Calculated properties

Calculations on monoclinic SrSeO₃ (001) (P2₁/m, monoclinic) (6.2 Å thick layer) with DFT-r2SCAN yield an electron affinity of 0.9 eV.
Calculations on neutral antisite Ru on the La sublattice (site 3 of 3) in orthorhombic La₅Ru₂Sn (Fmmm, orthorhombic) (32-atom cell, chemical potentials of the pure elements) with DFT-r2SCAN (remark: doubtful: it includes the strain energy of another functional's geometry) yield a formation energy of 2.1 eV.
Calculations on monoclinic Ca₂SiO₄ (001) (C2/c, monoclinic) (5.9 Å thick layer) with HISS yield a calculated bandgap energy of 6.2 eV.
With MACE-MPA-0 (machine-learned potential), we obtain for S at the N position (next to 2 Hf and 4 Zr) in triclinic Hf₂Zr₂N₃ (P-1, triclinic) (1 out of 12) a ΔE_sub of 1.9 eV.
With PET-OMAD-S (machine-learned potential), we obtain for tetragonal Y₄PtIn₃ (P4/mmm, tetragonal) a min. optical phonon freq. at Γ (imag. as negative) of 45.79 cm-1.
With DFT-r2SCAN, we obtain for the (100) surface of InAl4PSb4 (I-4) (14.4 Å film) an electron affinity of 4.5 eV.
Calculations on monoclinic AuPS₂ (Pm, monoclinic) with DFT (LDA) yield a calculated min. direct gap of 0.618 eV.
Calculations on a neutral Sn-on-S antisite (next to 3 Sn) in a sheet of Sn2PtS6 (27-atom cell, from the pure elements) with DFT-HSE06 yield a formation energy of 3.0 eV.